Calculated properties

formula  symmetry  case  functional  remark  result
argyrodite Ag8GeS6  -  Fe replacing Ge (FeGe)  r2SCAN with HSE06 band edges  further charges may be stable  E(1-/0) - E_VBM 0.69 eV; E_CBM - E(1-/0) 0.84 eV
diamond cubic Si  -  Pt-Sb pair (PtSi–SbSi)  r2SCAN  at or just beyond a band edge in HSE06  E(1+/2+) - E_VBM -0.12 eV
monoclinic HfO2  #14  N-Sc pair (NO–ScHf)  r2SCAN  -  E(1+/2+) - E_VBM 0.83 eV; E(2-/1+) - E_VBM 1.33 eV
Tl2SiS3  #2  S-on-Tl antisite (STl), 2i position, fractional coordinates 0.06, 0.11, 0.17  DD-RSH-CAM  -  E(1-/1+) - E_VBM 1.24 eV; E_CBM - E(1-/1+) 1.68 eV